formula & system & functional & remark & ionization energy [eV] \\
\hline
TiO$_{2}$ & two-dimensional crystal & PBE & - & 8.3 \\
Bi2Te2Se & sheet, +2% biaxial strain in its plane & WC & doubtful & 6.3 \\
WMoS$_{4}$ & two-dimensional crystal, fixed WMoSe$_{4}$ cell & PBEsol & - & 5.6 \\
SnSe2 & sheet & PBEsol & - & 6.0 \\
Mo2Se3Te & sheet & PBE & doubtful & 5.0 \\
PbP & two-dimensional crystal & PBEsol & - & 5.3 \\
BiSbSTe$_{2}$ & two-dimensional crystal & PW91 & - & 5.2 \\
WSTe & sheet & PBEsol+SOC & doubtful & 5.7 \\
Ga$_{2}$SeS & two-dimensional crystal & r2SCAN & doubtful & 6.4 \\
Re3Te2Se2Br & sheet, +1.5% biaxial strain in its plane & revTPSS & - & 6.1 \\
Bi$_{2}$Se$_{3}$ & two-dimensional crystal & PBEsol & - & 5.9 \\
Bi$_{4}$Te$_{3}$Se$_{3}$ & two-dimensional crystal, +2.25% in-plane biaxial strain & HSE06@PBE & - & 6.0 \\
Ti2S3Se & sheet, +2% uniaxial strain along a shortest lattice vector, other dimensions held & r2SCAN & - & 6.6 \\
PtSSe & two-dimensional crystal & r2SCAN & doubtful & 6.6 \\
Bi$_{2}$S$_{3}$ & two-dimensional crystal & r²SCAN+D3(BJ) & - & 6.6 \\
MoSe$_{2}$ & two-dimensional crystal & PBEsol & - & 5.4 \\
ZrNCl & two-dimensional crystal, -2.4% in-plane biaxial strain & revPBE & - & 6.2 \\
PtTe$_{2}$ & two-dimensional crystal, +4% in-plane biaxial strain & optB88-vdW & - & 5.0 \\
GeSe & two-dimensional crystal, +3% in-plane biaxial strain & PBEsol & - & 4.8 \\
In$_{5}$GaS$_{6}$ & two-dimensional crystal, fixed In$_{5}$GaSe$_{6}$ cell & r²SCAN+rVV10 & doubtful & 6.3 \\
PtSe$_{2}$ & two-dimensional crystal, +4.8% in-plane biaxial strain & HSE06 & doubtful: the k-points may have missed a band edge, or a crossing of bands & 6.1 \\
AgBiCl$_{4}$ & two-dimensional crystal & PBE & - & 6.0 \\
ZrSSe & two-dimensional crystal & RPBE & - & 5.9 \\
HfZrSe$_{4}$ & two-dimensional crystal, ε = +3% along the shortest lattice translation, zero transverse strain & PBEsol & - & 5.6 \\
GeBi$_{2}$Te$_{4}$ & two-dimensional crystal, +0.5% in-plane biaxial strain & PBE & doubtful & 4.6 \\
SnAsSe$_{3}$ & two-dimensional crystal, uniaxial strain of +2.4% in the sheet plane, transverse to the shortest primitive vector & r2SCAN & - & 5.3 \\
GeSb2SeTe3 & sheet, +1% uniaxial strain along a shortest lattice vector, other dimensions held & LDA & doubtful & 5.2 \\
Ge$_{2}$SeTe & two-dimensional crystal & r2SCAN & - & 4.3 \\
InGaSe2 & sheet & PBEsol & doubtful & 6.1 \\
BiSbTe$_{3}$ & two-dimensional crystal, -0.75% in-plane biaxial strain & PBEsol & - & 5.1 \\
AlN & two-dimensional crystal & r²SCAN+D4 & - & 5.6 \\
GeTe & two-dimensional crystal & PBEsol & - & 4.1 \\